Relaxed structures from a DFT study of W substituting for Si at the coincidence interface of C54 TiSi2(001) with Ru(0001)

They can include metastable forms and reference structures, such as a clean host or a free molecule. Learned potentials proposed many of the starting structures, and made any amorphous part.

A periodic cell (Ru48Si55Ti28W), relaxed in r2SCAN with the first 24 atoms held:
132
Lattice="9.5153 0 0 4.7153 8.2648 0 -1.969 -2.0813 23.2306" pbc="T T T"
Ru 2.445 -1.379 18.909
Ru 7.202 -1.379 18.909
Ru 4.803 2.753 18.909
Ru 9.56 2.753 18.909
Ru 0.071 0.02 18.952
Ru 4.828 0.02 18.952
Ru 2.451 1.391 18.99
Ru 7.209 1.391 18.99
Ru 2.429 4.152 18.952
Ru 7.186 4.152 18.952
Ru 4.808 5.523 18.99
Ru 9.566 5.523 18.99
Si -0.658 -1.303 20.881
Si 4.1 -1.303 20.881
Si 1.756 -0.006 20.886
Si 6.514 -0.006 20.886
Si 1.7 2.829 20.881
Si 6.458 2.829 20.881
Si 4.114 4.127 20.886
Si 8.872 4.127 20.886
Ti 4.128 1.396 21.057
Ti 8.885 1.396 21.057
Ti 6.485 5.529 21.057
Ti 11.243 5.529 21.057
Si 0.219 0.093 2.014
Si 4.972 0.094 2.019
Ti 2.634 1.488 2.032
Ti 7.388 1.49 2.024
Si 5.046 2.885 2.025
Si 9.802 2.883 2.023
Si 2.575 4.226 2.018
Si 7.331 4.226 2.017
Ti 4.991 5.62 2.022
Ti 9.746 5.621 2.03
Si 7.402 7.017 2.025
Si 12.158 7.015 2.018
Si 8.617 0.817 4.137
Si 6.168 2.157 4.149
Ti 8.567 3.555 4.147
Si 10.973 4.94 4.147
Si 3.764 6.28 4.136
Ti 10.928 7.685 4.145
Si 3.86 0.81 4.167
Si 1.409 2.154 4.153
Ti 3.809 3.54 4.151
Si 6.212 4.947 4.151
Si 8.523 6.294 4.159
Ti 6.165 7.681 4.151
Si 3.881 4.951 6.249
Ti 13.339 7.684 6.24
Si 1.515 0.821 6.278
Si 6.261 0.81 6.29
Si 3.809 2.148 6.306
Si 8.565 2.148 6.269
Ti 6.209 3.549 6.277
Ti 10.969 3.548 6.28
Si 8.616 4.955 6.275
Si 6.168 6.279 6.289
Si 10.931 6.291 6.268
Ti 8.588 7.68 6.305
Si 7.461 0.113 8.347
Si 2.619 0.06 8.414
Ti 9.804 1.495 8.424
Si 2.665 2.901 8.446
Si 7.432 2.89 8.396
Si 4.988 4.179 8.415
Si 9.718 4.171 8.389
Ti 7.398 5.631 8.445
Ti 12.174 5.593 8.369
Si 5.002 7.047 8.416
Si 9.845 6.961 8.432
Ti 5.026 1.456 8.465
Ti 2.507 1.471 10.514
Ti 7.279 1.527 10.49
Ti 9.531 5.547 10.51
Ti 4.854 5.621 10.5
W 11.779 7.057 10.482
Si -0.024 0.058 10.643
Si 4.907 2.808 10.673
Si 9.684 2.772 10.659
Si 7.188 4.226 10.653
Si 2.468 4.353 10.679
Si 7.247 6.93 10.668
Si 4.851 0.11 10.755
Ru 1.622 0.003 12.529
Ru 1.636 2.771 12.596
Ru 6.389 2.763 12.638
Ru 4.012 4.146 12.569
Ru 8.758 4.132 12.56
Ru 3.948 6.886 12.63
Ru 8.738 6.897 12.629
Ru 6.407 0.021 12.7
Ru 4.005 1.397 12.672
Ru 8.755 1.379 12.653
Ru 6.355 5.512 12.653
Ru 11.123 5.543 12.683
Ru 0.061 0.009 14.743
Ru 2.413 1.385 14.72
Ru 9.564 2.76 14.744
Ru 2.423 4.145 14.75
Ru 4.781 5.515 14.738
Ru 9.533 5.514 14.732
Ru 7.152 6.9 14.741
Ru 4.804 0.018 14.771
Ru 7.199 1.404 14.759
Ru 4.795 2.766 14.754
Ru 7.177 4.152 14.752
Ru 11.917 6.889 14.773
Ru -0.718 -1.369 16.82
Ru 4.032 -1.374 16.817
Ru 1.656 0.01 16.812
Ru 6.412 0.013 16.823
Ru 4.004 1.388 16.842
Ru 8.78 1.381 16.84
Ru 1.637 2.76 16.812
Ru 6.391 2.77 16.818
Ru 4.012 4.141 16.813
Ru 8.771 4.139 16.811
Ru 6.373 5.517 16.838
Ru 11.125 5.511 16.845
Si 0.588 -1.972 23.143
Si 5.344 -1.973 23.139
Ti 3.01 -0.589 23.097
Ti 7.766 -0.589 23.095
Si 0.674 0.789 23.126
Si 5.432 0.792 23.124
Si 2.943 2.159 23.139
Si 7.702 2.16 23.143
Ti 5.367 3.545 23.097
Ti 10.124 3.543 23.095
Si 3.031 4.923 23.122
Si 7.789 4.923 23.126

A periodic cell (Ru48Si55Ti28W), relaxed in r2SCAN with the first 24 atoms held:
132
Lattice="9.5153 0 0 4.7153 8.2648 0 -1.969 -2.0813 23.2306" pbc="T T T"
Ru 2.445 -1.379 18.909
Ru 7.202 -1.379 18.909
Ru 4.803 2.753 18.909
Ru 9.56 2.753 18.909
Ru 0.071 0.02 18.952
Ru 4.828 0.02 18.952
Ru 2.451 1.391 18.99
Ru 7.209 1.391 18.99
Ru 2.429 4.152 18.952
Ru 7.186 4.152 18.952
Ru 4.808 5.523 18.99
Ru 9.566 5.523 18.99
Si -0.658 -1.303 20.881
Si 4.1 -1.303 20.881
Si 1.756 -0.006 20.886
Si 6.514 -0.006 20.886
Si 1.7 2.829 20.881
Si 6.458 2.829 20.881
Si 4.114 4.127 20.886
Si 8.872 4.127 20.886
Ti 4.128 1.396 21.057
Ti 8.885 1.396 21.057
Ti 6.485 5.529 21.057
Ti 11.243 5.529 21.057
Si 0.168 0.11 2.014
Si 4.926 0.11 2.017
Ti 2.582 1.502 2.03
Ti 7.342 1.502 2.018
Si 4.994 2.899 2.018
Si 9.757 2.899 2.023
Si 2.527 4.242 2.02
Si 7.286 4.242 2.008
Ti 4.94 5.637 2.02
Ti 9.701 5.634 2.028
Si 7.356 7.03 2.02
Si 12.113 7.032 2.021
Si 8.562 0.836 4.139
Si 6.117 2.178 4.133
Ti 8.517 3.576 4.14
Si 6.168 4.981 4.13
Si 3.719 6.312 4.148
Si 8.474 6.318 4.148
Ti 6.118 7.718 4.141
Ti 10.875 7.703 4.148
Si 3.804 0.838 4.153
Si 1.358 2.191 4.163
Ti 3.763 3.577 4.15
Si 10.922 4.967 4.161
Ti 6.114 3.582 6.232
Si 6.057 6.313 6.243
Ti 3.773 -0.552 6.28
Ti 8.529 -0.548 6.266
Si 6.172 0.849 6.262
Si 1.425 0.85 6.285
Si 3.717 2.179 6.288
Si 8.483 2.183 6.27
Ti 10.874 3.586 6.306
Si 3.777 4.985 6.285
Si 8.538 4.967 6.265
Si 10.843 6.306 6.29
Si 7.306 2.9 8.327
Ti 7.309 5.69 8.347
Si 2.553 0.099 8.43
Si 7.31 0.107 8.371
Ti 4.943 1.508 8.427
Ti 9.719 1.511 8.429
Si 2.61 2.933 8.419
Si 4.989 4.229 8.421
Si 4.965 7.076 8.399
Si 9.717 7.078 8.413
Si 9.597 4.258 8.461
Ti 12.065 5.625 8.454
Ti 2.532 1.535 10.517
Ti 7.299 1.485 10.452
W 7.444 4.225 10.513
Ti 4.874 5.659 10.505
Ti 9.74 5.717 10.544
Si 12.071 7.005 10.637
Si 0.127 0.142 10.65
Si 4.872 0.174 10.659
Si 9.622 2.783 10.731
Si 5.047 2.902 10.661
Si 2.495 4.272 10.674
Si 7.3 6.882 10.661
Ru 1.67 -0.012 12.526
Ru 6.424 0.004 12.552
Ru 1.658 2.769 12.609
Ru 4.029 4.135 12.554
Ru 4.011 6.884 12.611
Ru 8.772 6.892 12.634
Ru 4.032 1.369 12.655
Ru 8.778 1.365 12.668
Ru 6.442 2.747 12.66
Ru 8.787 4.138 12.714
Ru 6.413 5.473 12.65
Ru 11.152 5.495 12.686
Ru 0.087 -0.001 14.748
Ru 4.836 0.01 14.749
Ru 2.44 1.37 14.718
Ru 7.204 1.368 14.745
Ru 4.816 2.754 14.745
Ru 4.798 5.504 14.726
Ru 7.17 6.888 14.743
Ru 9.582 2.733 14.769
Ru 2.447 4.131 14.759
Ru 7.189 4.136 14.777
Ru 9.568 5.53 14.762
Ru 11.937 6.887 14.75
Ru -0.708 -1.376 16.813
Ru 4.039 -1.368 16.814
Ru 1.667 0.005 16.814
Ru 6.421 0.001 16.814
Ru 4.02 1.379 16.838
Ru 8.782 1.371 16.843
Ru 6.401 2.749 16.821
Ru 1.654 2.753 16.817
Ru 4.028 4.134 16.816
Ru 8.784 4.136 16.823
Ru 6.377 5.515 16.84
Ru 11.147 5.51 16.843
Si 0.574 -1.96 23.135
Si 5.331 -1.964 23.134
Ti 2.997 -0.578 23.095
Ti 7.753 -0.577 23.095
Si 0.661 0.802 23.13
Si 5.419 0.803 23.125
Si 2.931 2.17 23.132
Si 7.688 2.17 23.135
Ti 5.354 3.555 23.093
Ti 10.111 3.554 23.096
Si 3.02 4.935 23.124
Si 7.776 4.934 23.129

A periodic cell (Ru48Si55Ti28W), relaxed in r2SCAN with the first 24 atoms held:
132
Lattice="9.5153 0 0 4.7153 8.2648 0 -1.969 -2.0813 23.2306" pbc="T T T"
Ru 2.445 -1.379 18.909
Ru 7.202 -1.379 18.909
Ru 4.803 2.753 18.909
Ru 9.56 2.753 18.909
Ru 0.071 0.02 18.952
Ru 4.828 0.02 18.952
Ru 2.451 1.391 18.99
Ru 7.209 1.391 18.99
Ru 2.429 4.152 18.952
Ru 7.186 4.152 18.952
Ru 4.808 5.523 18.99
Ru 9.566 5.523 18.99
Si -0.658 -1.303 20.881
Si 4.1 -1.303 20.881
Si 1.756 -0.006 20.886
Si 6.514 -0.006 20.886
Si 1.7 2.829 20.881
Si 6.458 2.829 20.881
Si 4.114 4.127 20.886
Si 8.872 4.127 20.886
Ti 4.128 1.396 21.057
Ti 8.885 1.396 21.057
Ti 6.485 5.529 21.057
Ti 11.243 5.529 21.057
Si 0.197 0.074 2.013
Si 4.954 0.073 2.015
Ti 2.611 1.469 2.035
Ti 7.365 1.468 2.03
Si 5.029 2.861 2.03
Si 9.778 2.865 2.03
Si 2.554 4.206 2.022
Si 7.318 4.201 2.026
Ti 4.976 5.599 2.024
Ti 9.73 5.601 2.032
Si 7.385 6.995 2.025
Si 12.144 6.998 2.016
Si 8.586 0.79 4.138
Si 3.733 6.231 4.124
Ti 10.9 7.648 4.144
Ti 6.145 7.651 4.145
Si 3.836 0.778 4.158
Si 1.38 2.131 4.158
Si 6.141 2.108 4.172
Ti 3.784 3.51 4.157
Ti 8.539 3.514 4.175
Si 6.184 4.902 4.151
Si 10.944 4.914 4.164
Si 8.499 6.26 4.16
Ti 13.303 7.621 6.215
Si 6.234 0.739 6.317
Si 1.496 0.788 6.267
Si 3.778 2.112 6.298
Si 8.512 2.075 6.321
Ti 6.183 3.526 6.289
Ti 10.915 3.522 6.291
Si 3.829 4.909 6.28
Si 8.578 4.941 6.29
Si 6.133 6.238 6.27
Si 10.893 6.279 6.307
Ti 8.534 7.648 6.289
Si 2.612 0.034 8.416
Ti 9.835 1.505 8.449
Si 7.394 2.824 8.449
Si 2.668 2.899 8.427
Si 4.969 4.187 8.422
Si 9.676 4.2 8.416
Si 5.042 7.013 8.354
Si 9.875 7.093 8.438
W 7.586 0.075 8.493
Ti 5.007 1.476 8.46
Ti 7.341 5.604 8.453
Ti 12.126 5.58 8.462
Ti 2.461 1.455 10.503
Ti 4.85 5.644 10.502
Ti 9.599 5.608 10.507
Ti 7.193 1.505 10.616
Si 0.018 0.148 10.667
Si 4.852 0.115 10.689
Si 4.858 2.813 10.683
Si 9.651 2.82 10.693
Si 7.205 4.246 10.674
Si 2.469 4.256 10.688
Si 7.257 6.932 10.68
Si 11.986 6.974 10.726
Ru 1.645 0.028 12.572
Ru 6.392 0.031 12.632
Ru 1.645 2.769 12.609
Ru 6.38 2.791 12.645
Ru 4.018 4.162 12.58
Ru 8.759 4.162 12.569
Ru 6.355 5.522 12.647
Ru 11.11 5.538 12.634
Ru 4 6.904 12.613
Ru 8.757 6.905 12.612
Ru 3.994 1.394 12.663
Ru 8.773 1.394 12.671
Ru 2.423 1.389 14.73
Ru 7.187 1.402 14.743
Ru 2.425 4.16 14.747
Ru 4.79 5.521 14.736
Ru 9.543 5.524 14.725
Ru 7.16 6.903 14.746
Ru 0.068 0.017 14.751
Ru 4.815 0.021 14.764
Ru 4.794 2.769 14.759
Ru 9.567 2.78 14.752
Ru 7.187 4.161 14.758
Ru 11.921 6.898 14.755
Ru -0.716 -1.369 16.816
Ru 4.037 -1.369 16.817
Ru 1.658 0.014 16.817
Ru 6.416 0.012 16.817
Ru 4.012 1.387 16.844
Ru 8.777 1.387 16.839
Ru 1.642 2.768 16.812
Ru 6.394 2.772 16.817
Ru 4.015 4.148 16.818
Ru 8.775 4.148 16.818
Ru 6.375 5.522 16.84
Ru 11.129 5.519 16.839
Si 0.576 -1.989 23.144
Si 5.334 -1.989 23.139
Ti 2.998 -0.605 23.096
Ti 7.755 -0.604 23.097
Si 0.665 0.774 23.129
Si 5.421 0.775 23.128
Si 2.931 2.136 23.144
Si 7.691 2.142 23.144
Ti 5.355 3.526 23.099
Ti 10.113 3.525 23.096
Si 3.02 4.906 23.124
Si 7.778 4.905 23.128

A periodic cell (Ru48Si55Ti28W), relaxed in r2SCAN with the first 24 atoms held:
132
Lattice="9.5153 0 0 4.7153 8.2648 0 -1.969 -2.0813 23.2306" pbc="T T T"
Ru 2.445 -1.379 18.909
Ru 7.202 -1.379 18.909
Ru 4.803 2.753 18.909
Ru 9.56 2.753 18.909
Ru 0.071 0.02 18.952
Ru 4.828 0.02 18.952
Ru 2.451 1.391 18.99
Ru 7.209 1.391 18.99
Ru 2.429 4.152 18.952
Ru 7.186 4.152 18.952
Ru 4.808 5.523 18.99
Ru 9.566 5.523 18.99
Si -0.658 -1.303 20.881
Si 4.1 -1.303 20.881
Si 1.756 -0.006 20.886
Si 6.514 -0.006 20.886
Si 1.7 2.829 20.881
Si 6.458 2.829 20.881
Si 4.114 4.127 20.886
Si 8.872 4.127 20.886
Ti 4.128 1.396 21.057
Ti 8.885 1.396 21.057
Ti 6.485 5.529 21.057
Ti 11.243 5.529 21.057
Si 0.208 0.086 2.014
Si 4.971 0.082 2.027
Ti 2.628 1.477 2.031
Ti 7.381 1.478 2.032
Si 5.041 2.875 2.032
Si 9.801 2.874 2.022
Si 2.571 4.216 2.026
Si 7.33 4.213 2.011
Ti 4.986 5.611 2.029
Ti 9.746 5.61 2.03
Si 7.398 7.007 2.014
Si 12.154 7.007 2.029
Ti 8.556 3.533 4.142
Si 6.211 4.919 4.147
Si 3.766 6.268 4.148
Si 8.51 6.271 4.138
Ti 6.162 7.666 4.135
Si 3.849 0.804 4.165
Si 8.615 0.805 4.157
Si 1.39 2.136 4.151
Si 6.149 2.124 4.163
Ti 3.793 3.527 4.165
Si 10.957 4.923 4.163
Ti 10.927 7.663 4.166
Si 8.586 4.936 6.246
Si 1.422 0.748 6.301
Si 6.273 0.796 6.312
Si 3.783 2.138 6.315
Si 8.52 2.144 6.284
Ti 6.183 3.529 6.279
Ti 10.941 3.516 6.289
Si 3.835 4.942 6.281
Si 6.106 6.236 6.279
Si 10.909 6.265 6.312
Ti 8.555 7.662 6.263
Ti 13.313 7.655 6.279
Si 2.86 0.261 8.352
Si 7.391 2.897 8.426
Si 9.732 4.243 8.399
Si 4.99 4.33 8.381
Ti 7.434 5.594 8.43
Si 9.817 7.051 8.42
Si 7.521 0.025 8.478
Ti 5.055 1.52 8.459
Ti 9.769 1.62 8.464
Si 2.691 2.954 8.452
Ti 12.163 5.642 8.468
W 5.45 7.328 8.565
Ti 2.421 1.449 10.479
Ti 7.208 1.501 10.519
Ti 4.797 5.631 10.539
Ti 9.565 5.635 10.497
Si 4.825 0.12 10.669
Si 4.852 2.809 10.685
Si 9.629 2.82 10.715
Si 2.438 4.242 10.68
Si 7.201 4.243 10.68
Si 7.152 6.899 10.675
Si 11.975 6.93 10.704
Si 0.057 0.091 10.768
Ru 1.661 0.042 12.619
Ru 6.399 0.031 12.579
Ru 3.987 1.398 12.648
Ru 1.652 2.77 12.621
Ru 6.391 2.775 12.612
Ru 4.002 4.157 12.582
Ru 8.761 4.17 12.577
Ru 6.359 5.535 12.645
Ru 8.744 6.906 12.607
Ru 8.751 1.394 12.654
Ru 11.107 5.529 12.662
Ru 3.978 6.903 12.652
Ru 4.817 0.022 14.748
Ru 2.43 1.401 14.747
Ru 7.18 1.394 14.729
Ru 4.804 2.767 14.747
Ru 9.56 2.772 14.749
Ru 4.785 5.522 14.737
Ru 9.533 5.532 14.729
Ru 0.063 0.025 14.761
Ru 7.181 4.148 14.755
Ru 2.418 4.155 14.755
Ru 7.16 6.898 14.752
Ru 11.906 6.9 14.761
Ru -0.721 -1.367 16.817
Ru 4.037 -1.367 16.817
Ru 1.658 0.013 16.817
Ru 6.411 0.015 16.815
Ru 4.018 1.387 16.838
Ru 8.771 1.388 16.839
Ru 1.636 2.767 16.817
Ru 6.395 2.764 16.816
Ru 4.013 4.142 16.815
Ru 8.773 4.147 16.813
Ru 6.373 5.518 16.839
Ru 11.125 5.517 16.843
Si 0.585 -1.979 23.141
Si 5.341 -1.982 23.145
Ti 3.005 -0.597 23.101
Ti 7.763 -0.596 23.095
Si 0.67 0.783 23.128
Si 5.428 0.78 23.126
Si 2.94 2.149 23.144
Si 7.697 2.15 23.142
Ti 5.363 3.535 23.094
Ti 10.12 3.536 23.099
Si 3.028 4.915 23.125
Si 7.785 4.916 23.127

A slab (Ru48Si55Ti28W), relaxed in r2SCAN with the first 24 atoms held:
132
Lattice="9.5153 0 0 4.7153 8.2648 0 0 0 34.15" pbc="T T F"
Ru 4.803 2.753 12.722
Ru 9.56 2.753 12.722
Ru 7.16 6.886 12.722
Ru 11.917 6.886 12.722
Ru 0.071 0.02 12.765
Ru 4.828 0.02 12.765
Ru 2.451 1.391 12.802
Ru 7.209 1.391 12.802
Ru 2.429 4.152 12.765
Ru 7.186 4.152 12.765
Ru 4.808 5.523 12.802
Ru 9.566 5.523 12.802
Si 1.7 2.829 14.694
Si 6.458 2.829 14.694
Si 4.114 4.127 14.698
Si 8.872 4.127 14.698
Si 4.057 6.962 14.694
Si 8.815 6.962 14.694
Si 6.471 8.259 14.698
Si 11.229 8.259 14.698
Ti 4.128 1.396 14.869
Ti 8.885 1.396 14.869
Ti 6.485 5.529 14.869
Ti 11.243 5.529 14.869
Ru 1.663 0.003 6.504
Ru 6.421 0.004 6.504
Ru 4.032 1.383 6.506
Ru 8.79 1.383 6.506
Ru 1.649 2.764 6.504
Ru 6.407 2.764 6.504
Ru 4.021 4.136 6.504
Ru 8.778 4.136 6.504
Ru 6.39 5.515 6.506
Ru 11.147 5.515 6.506
Ru 4.007 6.897 6.504
Ru 8.765 6.897 6.504
Ru 0.073 0.011 8.525
Ru 4.83 0.011 8.525
Ru 2.445 1.387 8.524
Ru 7.203 1.387 8.524
Ru 4.816 2.761 8.523
Ru 9.574 2.761 8.523
Ru 2.431 4.144 8.525
Ru 7.188 4.144 8.525
Ru 4.803 5.519 8.525
Ru 9.561 5.519 8.524
Ru 7.174 6.894 8.523
Ru 11.931 6.894 8.522
Ru 1.664 0.004 10.619
Ru 6.421 0.004 10.619
Ru 4.026 1.385 10.639
Ru 8.784 1.385 10.638
Ru 1.638 2.765 10.62
Ru 6.396 2.765 10.62
Ru 4.021 4.136 10.62
Ru 8.779 4.136 10.619
Ru 6.384 5.517 10.639
Ru 11.142 5.517 10.639
Ru 3.996 6.897 10.62
Ru 8.754 6.897 10.62
Si 0.666 0.799 16.946
Si 5.424 0.795 16.948
Ti 5.358 3.549 16.914
Ti 10.116 3.551 16.916
Si 3.024 4.931 16.948
Si 7.782 4.93 16.945
Ti 7.716 7.682 16.916
Ti 12.475 7.682 16.916
Si 2.936 2.165 16.959
Si 7.691 2.163 16.956
Si 5.292 6.296 16.957
Si 10.052 6.296 16.961
Si 3.045 0.809 19.081
Si 7.807 0.808 19.08
Si 5.333 2.152 19.072
Si 10.091 2.152 19.074
Ti 2.988 3.546 19.088
Ti 7.749 3.545 19.081
Si 5.399 4.941 19.074
Si 10.162 4.941 19.084
Si 7.694 6.284 19.072
Si 12.448 6.285 19.077
Ti 5.348 7.678 19.081
Ti 10.109 7.677 19.091
Si 4.163 0.082 21.214
Si 8.918 0.078 21.212
Ti 1.805 1.48 21.215
Ti 6.561 1.468 21.209
Si 4.213 2.873 21.209
Si 8.966 2.871 21.212
Si 6.517 4.212 21.195
Si 11.276 4.223 21.223
Ti 4.166 5.614 21.215
Ti 8.92 5.608 21.216
Si 6.57 7.005 21.205
Si 11.329 7.001 21.234
Si 1.797 0.066 23.335
Ti 4.185 1.487 23.339
Ti 8.949 1.469 23.335
Si 6.601 2.881 23.3
Si 4.127 4.219 23.335
Ti 6.541 5.603 23.318
Si 8.945 7.015 23.345
Si 6.533 0.085 23.369
Si 1.823 2.885 23.35
Si 8.915 4.207 23.354
Ti 11.317 5.607 23.378
Si 4.193 7.005 23.367
Si 7.724 2.161 25.437
Ti 5.378 3.548 25.427
Si 0.64 0.761 25.456
Si 5.377 0.862 25.514
Si 2.927 2.129 25.46
Ti 10.124 3.558 25.534
Si 7.741 4.961 25.482
Si 5.382 6.275 25.458
Si 10.066 6.319 25.472
Ti 7.743 7.684 25.517
Ti 12.444 7.662 25.537
Si 3.037 4.916 25.57
Si 7.667 0.954 27.544
Si 3.106 0.91 27.565
Si 10.013 1.948 27.562
Ti 7.723 3.534 27.599
W 5.127 4.893 27.575
Si 10.011 5.169 27.601
Si 7.441 6.109 27.636
Ti 5.262 7.634 27.599
Ti 10.091 7.739 27.572
Ti 2.762 3.466 27.676
Si 5.27 2.322 27.753
Si 12.406 6.141 27.779

A slab (Ru48Si55Ti28W), relaxed in r2SCAN with the first 24 atoms held:
132
Lattice="9.5153 0 0 4.7153 8.2648 0 0 0 34.15" pbc="T T F"
Ru 4.803 2.753 12.722
Ru 9.56 2.753 12.722
Ru 7.16 6.886 12.722
Ru 11.917 6.886 12.722
Ru 0.071 0.02 12.765
Ru 4.828 0.02 12.765
Ru 2.451 1.391 12.802
Ru 7.209 1.391 12.802
Ru 2.429 4.152 12.765
Ru 7.186 4.152 12.765
Ru 4.808 5.523 12.802
Ru 9.566 5.523 12.802
Si 1.7 2.829 14.694
Si 6.458 2.829 14.694
Si 4.114 4.127 14.698
Si 8.872 4.127 14.698
Si 4.057 6.962 14.694
Si 8.815 6.962 14.694
Si 6.471 8.259 14.698
Si 11.229 8.259 14.698
Ti 4.128 1.396 14.869
Ti 8.885 1.396 14.869
Ti 6.485 5.529 14.869
Ti 11.243 5.529 14.869
Ru 1.663 0.004 6.504
Ru 6.421 0.004 6.504
Ru 4.032 1.383 6.506
Ru 8.79 1.383 6.506
Ru 1.649 2.764 6.504
Ru 6.407 2.764 6.504
Ru 4.021 4.136 6.504
Ru 8.778 4.136 6.504
Ru 6.39 5.515 6.506
Ru 11.147 5.515 6.506
Ru 4.007 6.897 6.504
Ru 8.765 6.897 6.504
Ru 0.073 0.011 8.525
Ru 4.831 0.011 8.525
Ru 2.445 1.387 8.524
Ru 7.203 1.387 8.524
Ru 4.816 2.761 8.523
Ru 9.574 2.761 8.523
Ru 2.431 4.144 8.525
Ru 7.188 4.144 8.525
Ru 4.803 5.519 8.525
Ru 9.561 5.519 8.525
Ru 7.174 6.894 8.523
Ru 11.932 6.894 8.523
Ru 1.664 0.004 10.619
Ru 6.421 0.004 10.619
Ru 4.026 1.385 10.639
Ru 8.784 1.385 10.639
Ru 1.638 2.765 10.62
Ru 6.396 2.765 10.62
Ru 4.021 4.136 10.619
Ru 8.779 4.136 10.62
Ru 6.384 5.517 10.639
Ru 11.142 5.517 10.639
Ru 3.996 6.897 10.62
Ru 8.754 6.897 10.62
Si 0.666 0.796 16.948
Si 5.423 0.8 16.946
Ti 5.359 3.551 16.916
Ti 10.116 3.55 16.914
Si 3.024 4.931 16.945
Si 7.781 4.931 16.948
Ti 7.717 7.682 16.916
Ti 12.474 7.683 16.916
Si 2.933 2.163 16.956
Si 7.693 2.165 16.959
Si 5.294 6.297 16.961
Si 10.05 6.297 16.957
Si 3.049 0.809 19.08
Si 7.803 0.81 19.081
Si 5.333 2.153 19.074
Si 10.091 2.153 19.072
Ti 2.992 3.546 19.081
Ti 7.746 3.547 19.087
Si 5.404 4.942 19.084
Si 10.157 4.942 19.074
Si 7.69 6.286 19.077
Si 12.452 6.285 19.072
Ti 5.351 7.678 19.091
Ti 10.106 7.679 19.081
Si 4.161 0.079 21.211
Si 8.921 0.084 21.213
Ti 1.804 1.469 21.209
Ti 6.564 1.482 21.215
Si 4.209 2.872 21.212
Si 8.971 2.874 21.209
Si 6.518 4.225 21.223
Si 11.275 4.214 21.194
Ti 4.163 5.61 21.216
Ti 8.925 5.616 21.214
Si 6.572 7.002 21.234
Si 11.329 7.006 21.205
Si 6.554 0.067 23.334
Ti 4.192 1.47 23.335
Ti 8.942 1.488 23.338
Si 1.843 2.883 23.299
Si 6.581 2.886 23.35
Si 8.884 4.221 23.334
Ti 11.299 5.605 23.318
Si 4.188 7.017 23.344
Si 1.776 0.086 23.369
Si 4.157 4.209 23.353
Ti 6.56 5.608 23.378
Si 8.95 7.006 23.366
Si 2.967 2.163 25.436
Ti 10.135 3.551 25.426
Si 5.398 0.762 25.456
Si 0.618 0.864 25.514
Si 7.684 2.13 25.459
Ti 5.366 3.559 25.533
Si 2.983 4.962 25.48
Si 5.308 6.32 25.471
Si 10.14 6.277 25.457
Ti 7.686 7.664 25.537
Ti 12.5 7.686 25.517
Si 7.794 4.917 25.57
Si 2.908 0.957 27.542
Si 7.864 0.91 27.565
Si 5.254 1.95 27.562
Ti 2.964 3.536 27.598
W 9.883 4.895 27.574
Si 5.253 5.169 27.6
Si 12.197 6.111 27.635
Ti 10.018 7.636 27.598
Ti 5.332 7.74 27.57
Ti 7.519 3.467 27.676
Si 10.028 2.324 27.751
Si 7.647 6.141 27.779
